DFT results

## YMg2Si2 (space group I4/mmm)
DFT (r2SCAN) results
permittivity at 633 nm (ε1): 2.0
permittivity at 633 nm (ε2): 15

## BaNi3Ag2 (space group P6/mmm)
DFT (r2SCAN) results
permittivity at 633 nm (ε1): -2.4
permittivity at 633 nm (ε2): 18